DFT results

Task: estimate the r²SCAN ΔSCF result for a complex of a boron-for-silicon substitution and a scandium-for-silicon substitution (B_Si–Sc_Si) in 4H-CSi (4H polytype, charge 0, on the Si site with 4 C at 1.88 to 1.89 Å, atom: Sc with 5 C at 2.11 to 2.90 Å, part of the defect) (remark: such values missed their lab check, which had only other elements).
Answer: core-level Sc 2p binding-energy shift (relative to Sc on Si's site at charge -1) 1.36 eV, initial-state part of the Sc 2p shift (relative to Sc on Si's site at charge -1) 1.51 eV and final-state (screening) part of the Sc 2p shift (relative to Sc on Si's site at charge -1) -0.15 eV